Calculated properties

the aqueous conversion of [VO(C4H4O6)(H2O)3] (octahedral, doublet, ligand bound by 1 alcohol O and 1 carboxyl O, protonated at alcohol O and carboxyl O) to [VO(C4H4O6)(H2O)2] (trigonal bipyramidal, doublet, ligand bound by 1 alcohol O and 1 carboxyl O, protonated at alcohol O and carboxyl O) (balanced by liquid water; ligand, in any protonation state: L-tartrate) was studied in ωB97M-V/SMD//B3LYP-D4 with 12 explicit outer waters and a learned potential's vibrations (remark: not checked against measurements; unsure by about 10 kJ/mol), where its standard Gibbs free energy change at 25 °C equals 10.0 kJ/mol.

Within PBE0-D3(BJ)/SMD//B3LYP-D4 with no outer waters, the aqueous conversion of [Co(C3H4N2)2(OH)(H2O)3]⁺ (octahedral, quartet, ligand bound by 2 ring N, protonated at ring N ×2) to [Co(C3H4N2)2(OH)(H2O)2]⁺ (trigonal bipyramidal, quartet, ligand bound by 2 ring N, protonated at ring N ×2) (balanced by liquid water; ligand, in any protonation state: pyrazole) (remark: not checked against measurements) is found to have a standard Gibbs free energy change at 25 °C of -5.9 kJ/mol.

the aqueous conversion of [Fe(C3H2O4)(OH)(H2O)2]⁻ (trigonal bipyramidal, quintet, ligand bound by 2 carboxyl O) to [Fe(C3H2O4)(OH)(H2O)3]⁻ (trigonal bipyramidal, quintet, ligand bound by 1 carboxyl O) (balanced by liquid water; ligand, in any protonation state: malonate) was studied in r2SCAN-D4/SMD//B3LYP-D4 with no outer waters (remark: not checked against measurements), where its standard Gibbs free energy change at 25 °C equals 24.6 kJ/mol.

Within ωB97M-V/SMD//B3LYP-D4 with no outer waters, the aqueous conversion of [Sn(C3H4N2)2(H2O)2]²⁺ (distorted seesaw, singlet, ligand bound by 2 ring N, protonated at ring N ×2) to [Sn(C3H4N2)2(H2O)]²⁺ (trigonal pyramidal, singlet, ligand bound by 2 ring N, protonated at ring N ×2) (balanced by liquid water; ligand, in any protonation state: imidazole) (remark: not checked against measurements) is found to have a standard Gibbs free energy change at 25 °C of 5.4 kJ/mol.

Within PBE0-D3(BJ)/SMD//B3LYP-D4 with no outer waters, the aqueous conversion of [Ce(SO4)(OH)(H2O)7]⁺ (tricapped trigonal prismatic, singlet, ligand bound by 1 sulfuryl O) to [Ce(SO4)(OH)(H2O)6]⁺ (dodecahedral, singlet, ligand bound by 1 sulfuryl O) (balanced by liquid water; ligand, in any protonation state: sulfate) (remark: not checked against measurements) is found to have a standard Gibbs free energy change at 25 °C of -17.2 kJ/mol.

the aqueous conversion of [WO2(C6H5O)(OH)2]⁻ (trigonal bipyramidal, singlet, ligand bound by 1 phenolic O) to [WO3(C6H5O)]⁻ (tetrahedral, singlet, ligand bound by 1 phenolic O) (balanced by liquid water; ligand, in any protonation state: phenolate) was studied in PBE0-D3(BJ)/SMD//B3LYP-D4 with no outer waters (remark: not checked against measurements), where its standard Gibbs free energy change at 25 °C equals -8.7 kJ/mol.

Within PBE0-D3(BJ)/SMD//B3LYP-D4 with no outer waters, the aqueous conversion of [Fe(C2H4NO2)3] (distorted octahedral, sextet, ligand bound by 3 amine N and 3 carboxyl O) to [Fe(C2H4NO2)3] (octahedral, doublet, ligand bound by 3 amine N and 3 carboxyl O) (ligand, in any protonation state: glycinate) (remark: not checked against measurements) is found to have a standard Gibbs free energy change at 25 °C of 51.6 kJ/mol.

Within PBE0-D3(BJ)/SMD//B3LYP-D4 with no outer waters, the aqueous conversion of [TaO(C2O4)(OH)3]²⁻ (distorted octahedral, singlet, ligand bound by 2 carboxyl O) to [Ta(C2O4)(OH)5]²⁻ (pentagonal bipyramidal, singlet, ligand bound by 2 carboxyl O) (balanced by liquid water; ligand, in any protonation state: oxalate) (remark: not checked against measurements) is found to have a standard Gibbs free energy change at 25 °C of 31.8 kJ/mol.

the aqueous conversion of [La(C2H7O7P2)(H2O)7]²⁺ (tricapped trigonal prismatic, singlet, ligand bound by 2 phosphoryl O, protonated at alcohol O and phosphoryl O ×3) to [La(C2H7O7P2)(H2O)8]²⁺ (capped square antiprismatic, singlet, ligand bound by 1 phosphoryl O, protonated at alcohol O and phosphoryl O ×3) (balanced by liquid water; ligand, in any protonation state: 1-hydroxyethane-1,1-diphosphonate) was studied in ωB97M-V/SMD//B3LYP-D4 with 12 explicit outer waters and a learned potential's vibrations (remark: not checked against measurements; unsure by about 10 kJ/mol), where its standard Gibbs free energy change at 25 °C equals 29.0 kJ/mol.

the aqueous conversion of [Pd(C2H7NO)2]²⁺ (square planar, singlet, ligand bound by 2 alcohol OH and 2 amine N, protonated at coordinated alcohol O ×2) to [Pd(C2H7NO)2(H2O)2]²⁺ (square planar, singlet, ligand bound by 2 amine N, protonated at alcohol O ×2) (balanced by liquid water; ligand, in any protonation state: ethanolamine) was studied in LC-ωPBE-D3(BJ)/SMD//B3LYP-D4 with no outer waters (remark: not checked against measurements), where its standard Gibbs free energy change at 25 °C equals 24.0 kJ/mol.

Within PBE0-D3(BJ)/SMD//B3LYP-D4 with no outer waters, the aqueous conversion of [WOCl2(OH)2(H2O)]⁻ (distorted octahedral, doublet) to [WOCl2(OH)2]⁻ (trigonal bipyramidal, doublet) (balanced with H2O(l)) (remark: not checked against measurements) is found to have a standard Gibbs free energy change at 25 °C of -2.8 kJ/mol.

Within LC-ωPBE-D3(BJ)/SMD//B3LYP-D4 with no outer waters, the aqueous conversion of [Ce(C2H3O3)(H2O)7]²⁺ (dodecahedral, doublet, ligand bound by 1 carboxyl O, protonated at alcohol O) to [Ce(C2H3O3)(H2O)8]²⁺ (capped square antiprismatic, doublet, ligand bound by 1 carboxyl O, protonated at alcohol O) (balanced by liquid water; ligand, in any protonation state: glycolate) (remark: not checked against measurements) is found to have a standard Gibbs free energy change at 25 °C of 20.3 kJ/mol.